DFT results

When a surface Al atom (bonded to 3 O, and to C of the adsorbate; 0.7 Å above the adsorbate-free surface's top heavy atom) beside reacted SiMe3(OMe) (split into C3H9OSi (on Al and O) and CH3 (on Al)) on bare (0001) surface of α-Al$_2$O$_3$ (θ = 0.73 nm⁻²) is calculated with PBEsol ΔSCF on r2SCAN+rVV10 geometries (remark: its lab check passed, but had no case like this; its calibration, in a metal, may not carry over; other products may be lower), the core-level Al 2p3/2 binding energy (from the vacuum level of the adsorbate-free surface, calibrated to one measured line) is 77.91 eV.